Calculations on cubic MgPtAgGa (F$\bar{4}$3m) (at p = 8 GPa) with revPBE yield a density of states within about 0.2 eV of the Fermi energy of 0.293 states/eV per atom and a ⟨v$_F$⟩ of 10.96 10⁵ m/s.
Calculations on monoclinic HfPtSe$_4$ (P2/m) ((100)-plane biaxial strain: -2.4%) with SevenNet-0+D3(BJ) (machine-learned potential) yield an atomic volume of 21.3 Å^3/atom.
With PET-OMat-S (machine-learned potential), we obtain for orthorhombic Cs$_2$CoSe$_2$ (Ibam) ((100)-plane biaxial strain: -0.8%) (remark: not the ground state) an energy difference ΔE with respect to the unstrained lattice of 0.471 meV/atom and an average in-plane normal stress (+ tensile, − compressive) of -0.269 GPa.
Calculations on a sheet of ordered ZrS$_{1.5}$Se$_{0.5}$ (lattice parameters set to Sn$_2$S$_3$Se values) with r2SCAN yield a theoretical E$_g$ of 1.19 eV.
Calculations on tetragonal YTiAl$_2$O$_6$ (I$\bar{4}$2m) with PBE yield a maximum atom-resolved spin moment of 0.870 Bohr magnetons.
With r²SCAN+D3(BJ)-ATM, we obtain for monoclinic YScSi$_2$O$_7$ (C2) ((001)-plane biaxial strain: +3.6%) (remark: doubtful) an average electron effective mass of 1.29 m_0.
Calculations on tetragonal Ca$_2$MgPbGe$_2$ (P$\bar{4}$m2) ((110)-plane biaxial strain: +2.4%) with PBE yield a strain along the (110) plane normal of -1.206 %.
Calculations on trigonal SnReS$_2$Se$_2$ (P3m1) with rev-vdW-DF2 yield a unit-cell edge length a of 3.505 Å, a c lattice constant of 12.13 Å, a mass per unit volume of 6.782 g/cm^3 and a ⟨d$_{NN}$⟩ of 2.558 Å.
Calculations on orthorhombic YScIn$_2$N$_4$ (Fmmm) (+3% axial strain in the [010] direction) with PBE yield a direction-averaged hole mass m$_h$ (harmonic mean) of 0.488 m_0, an energy difference ΔE with respect to the unstrained lattice of 6.066 meV/atom and a longitudinal stress in uniaxial tension (+) or compression (−) of 4.795 GPa.
With PBEsol, we obtain for hexagonal Ru$_2$Cu$_3$Al$_3$ (P$\bar{6}$m2) a density of states within about 0.2 eV of the Fermi energy of 0.445 states/eV per atom.
With PBE, we obtain for tetragonal ReCu (P4/mmm) a mass per unit volume of 15.26 g/cm^3, a ⟨d$_{NN}$⟩ of 2.589 Å, a unit-cell edge length a of 2.589 Å, a c lattice constant of 4.054 Å and a mean bond length between the Re site and its 12 nearest neighbours of 2.684 Å.
Calculations on B4 MgS ((0001)-plane biaxial strain: +1.6%) with PBE0@PBE yield a theoretical E$_g$ of 4.98 eV.